{"compound": "Cs3K(SO4)Te", "space_group": "Pmc21", "method": "hybrid DFT (HSE06)", "theoretical minimum vertical gap between the valence and conduction bands [eV]": 3.22, "mass density [g/cm³]": 3.80, "energy relative to the most stable decomposition products [meV atom⁻¹]": 9}
{"compound": "AgZnInTe₃", "space_group": "Cm", "method": "a search for surface states (r²SCAN+rVV10)", "remark": "may differ on a face or cut of like energy; a narrow gap among heavy atoms, without spin-orbit coupling", "theoretical energy depth to which empty surface states extend into the bandgap [eV]": 0.00, "theoretical intrusion of filled surface bands into the bulk gap [eV]": 0.00, "theoretical part of the energy gap E_g taken up by surface states [eV]": 0.00}
{"compound": "MgZn₈As₂Se₄S₂", "space_group": "Imm2", "method": "r²SCAN+rVV10", "ΔH_f [eV per atom]": -0.69}
{"compound": "Cs3Sc8Zr4O8N8", "space_group": "P321", "method": "DFT (r2SCAN)", "mass density [g/cm³]": 5.14, "energy relative to the most stable decomposition products [meV atom⁻¹]": 40, "cohesive energy [eV per atom]": 6.39, "DOS at the Fermi level [per eV per atom]": 0.13}
{"compound": "Zr₃Te₂", "space_group": "I4/mmm", "method": "rev-vdW-DF2", "ΔH_f [eV per atom]": -0.74}
{"compound": "NbIn₇Sb₈", "space_group": "F4̄3m", "method": "r²SCAN+rVV10", "net spin moment [μB/atom]": 0.00}
{"compound": "Al3VO6", "space_group": "Pc", "system": "(010) surface", "method": "r²SCAN+U", "surface energy σ [J m-2]": 3.40}
{"compound": "Na₇C₁₈(BH₄)₃", "space_group": "P3m1", "method": "r²SCAN+rVV10", "bulk modulus K [GPa]": 76}
{"compound": "HfTi₂Sn₃B₂O₉N₂ (21̄1̄3) surface", "space_group": "P312", "method": "DFT (r2SCAN)", "surface energy σ [J m-2]": 0.94}
{"compound": "Sr₃LaAlNb₄SiO₁₄", "space_group": "P2₁", "method": "DFT (r2SCAN)", "bulk modulus K [GPa]": 128}
{"compound": "NaInI₃", "space_group": "R3̄", "method": "r²SCAN+rVV10", "mass density [g/cm³]": 4.42, "energy relative to the most stable decomposition products [meV atom⁻¹]": 28, "cohesive energy [eV per atom]": 2.54}
{"compound": "BaHfTi₇O₃N₇", "space_group": "I4/mmm", "method": "DFT (r2SCAN)", "average volume per atom [Å³/atom]": 11.1}
{"compound": "Tl3CdBr2Cl3", "space_group": "C2/m", "method": "G0W0 with spin-orbit coupling", "theoretical bandgap [eV]": 3.57}
{"compound": "Tl2Cu7Sn2O12", "space_group": "C2/m", "method": "r²SCAN+U+rVV10", "net spin moment [μB/atom]": 0.00}
{"compound": "ordered GaSb₀.₅P₀.₅", "space_group": "I4̄2d", "method": "hybrid DFT (HSE06)", "net spin moment [μB/atom]": 0.00}
{"compound": "Hf₂N₂Po", "space_group": "C2/c", "method": "DFT (r2SCAN)", "shear modulus [GPa]": 38, "Young's modulus (Y) [GPa]": 99}
{"compound": "RuOsP (210) surface", "space_group": "Pnma", "method": "DFT (r2SCAN)", "surface energy σ [J m-2]": 1.82}
{"compound": "Y₄In₂Se₇", "space_group": "P2₁/m", "method": "r²SCAN+rVV10", "net spin moment [μB/atom]": 0.00}
{"compound": "CsSc9Hf5S24", "space_group": "P2/m", "method": "r²SCAN+rVV10", "net spin moment [μB/atom]": 0.00}
{"compound": "Cs2HgSnSe4", "space_group": "P42/mcm", "method": "r²SCAN+rVV10", "average volume per atom [Å³/atom]": 32.6}
{"compound": "KSc₅Ir₄Au₂", "space_group": "P4/mmm", "method": "DFT (PBEsol)", "average volume per atom [Å³/atom]": 18.1}
{"compound": "Zr₂Pd₂N", "space_group": "P3̄m1", "method": "DFT (r2SCAN)", "ΔH_f [eV per atom]": -0.98}
{"compound": "PbMo₂O₅(SeO₃)₂", "space_group": "P1̄", "method": "r²SCAN+rVV10", "mass density [g/cm³]": 5.23, "energy relative to the most stable decomposition products [meV atom⁻¹]": 3, "cohesive energy [eV per atom]": 4.81}
{"compound": "BaSnSb2", "space_group": "I4/mcm", "system": "(111) surface", "method": "r²SCAN+rVV10", "work function Φ [eV]": 3.52}